DFT results

formula  space group  case  theory  remark  lowest resonance frequency of phonon scattering from scattering phase shifts, sharp and broad resonances alike [THz]
zinc-blende InP  F-43m  interstitial Li, charge +1  r2SCAN + T-matrix  not checked against measurements; the defect's scattering is probably a little low; a charged defect's resonance can depend on the cell's size  2.9
C  Fd-3m  Pd on C's site, charge -1, 3 unpaired electrons  PBEsol (partly with r2SCAN force constants) + T-matrix  not checked against measurements; leaves out scattering by the defect's spin or reorientation; from a small supercell, whose images affect the defect strongly  5.5
ZnO  -  P replacing O (P_O), charge state -1  PBEsol (partly with r2SCAN force constants) + T-matrix  not checked against measurements; the defect's scattering is probably a little low; a charged defect's resonance can depend on the cell's size; the change in the bonds probably reaches beyond the atoms calculated  2.4
β-SiC  -  Cl replacing C (Cl_C), charge state +2, 1 unpaired electron  HSE06 (partly with r2SCAN force constants) + T-matrix  not checked against measurements; the defect's scattering is probably a little low; a charged defect's resonance can depend on the cell's size; leaves out scattering by the defect's spin or reorientation; from a small supercell, whose images affect the defect strongly  6.4
AlN  -  O replacing N (O_N), charge state -1, O relaxed off-center  HSE06 (partly with r2SCAN force constants) + T-matrix  not checked against measurements; the defect's scattering is probably a little low; a charged defect's resonance can depend on the cell's size  2.3
corundum (Al2O3)  -  Sn replacing Al (Sn_Al), charge state +1  PBEsol (partly with r2SCAN force constants) + T-matrix  not checked against measurements; the defect's scattering is probably a little low; a charged defect's resonance can depend on the cell's size  4.6
GaAs  -  Ir replacing Ga (Ir_Ga), electrically neutral  r2SCAN + T-matrix  not checked against measurements; rough, as its electronic state depends on the k-points; rough, as its distortion may be an artifact of one k-point  0.91
ZnInGaO4  R3m  Cr replacing Zn (Cr_Zn), ordered structure, charge state +2, 2 unpaired electrons  r2SCAN + T-matrix  not checked against measurements; the defect's scattering is probably a little low; a charged defect's resonance can depend on the cell's size; leaves out scattering by the defect's spin or reorientation; the real, disordered material conducts heat much less well  2.5